DFT results

According to HSE06+SOC, InGaTe3 (Cc) has a 600 K intrinsic carrier concentration of 4.2e+14 cm⁻³ and a 900 K intrinsic carrier concentration of 4.4e+16 cm⁻³.
According to HSE06+SOC, electrons in BaPdF4 (I4/mcm) has a thermopower at 300 K for a doping level of 1e+18 cm⁻³ of -631 uV/K, a thermopower at 300 K for a doping level of 1e+19 cm⁻³ of -434 uV/K, a thermopower at 300 K for a doping level of 1e+20 cm⁻³ of -242 uV/K and a thermopower at 300 K for a doping level of 1e+21 cm⁻³ of -91 uV/K.
According to HSE06+SOC, electron transport in Mg2HgSe3 (Cc, monoclinic) has a thermopower at 300 K for a doping level of 1e+18 cm⁻³ of -276 uV/K, a thermopower at 300 K for a doping level of 1e+19 cm⁻³ of -109 uV/K and a thermopower at 300 K for a doping level of 1e+20 cm⁻³ of -29 uV/K.
According to r²SCAN, Na2CuAs (Cmcm) has a mean atomic volume of 20.7 A^3/atom.
According to HSE06+SOC, electron transport in Sc2GeS4 (Pnma, orthorhombic) has a thermopower at 900 K for a doping level of 1e+18 cm⁻³ of -703 uV/K, a thermopower at 900 K for a doping level of 1e+19 cm⁻³ of -505 uV/K, a thermopower at 900 K for a doping level of 1e+20 cm⁻³ of -310 uV/K and a thermopower at 900 K for a doping level of 1e+21 cm⁻³ of -132 uV/K.
At the r²SCAN level, Ge2SiO6 (C2/c, monoclinic) shows a specific heat at constant volume at 298 K of 0.549 J/g·K.
At the r2SCAN+SOC level, Bi3O3S (R-3, rhombohedral) (remark: The undoped crystal's own electrons and holes change the coefficient by 10 μV/K or more up to 10²¹ per cm³ at 300 K, up to 10²¹ at 600 K and up to 10²¹ at 900 K, and the second set's often at heavier doping and lower temperature too. Those values hang on the overlap, and on giving electrons and holes the same relaxation time. r2SCAN can close a real gap. HSE06 gives these bands no gap) shows a 300 K intrinsic carrier concentration of 5.3e+20 cm⁻³, a 600 K intrinsic carrier concentration of 7.1e+20 cm⁻³ and a 900 K intrinsic carrier concentration of 9.2e+20 cm⁻³.
According to r²SCAN, BaCu2SnS4 (P3121) has a mean force-constant self-term for Ba of 70 N/m, a mean force-constant self-term for Cu of 52 N/m, a mean force-constant self-term for Sn of 212 N/m and a mean force-constant self-term for S of 120 N/m.